Simulation summary

Compound & Symmetry & Functional & Remark & Mixing energy relative to Ir$_{2}$Co$_{3}$ and Pd$_{2}$Co$_{3}$ in the R-3m structure [meV atom⁻¹] \\
\hline
PdIrCo3 & P2/m & RPBE & doubtful: it includes the strain energy of another functional's geometry & 29.27 \\
PdIr3Co6 & Pm & RPBE & doubtful: it includes the strain energy of another functional's geometry & 16.64 \\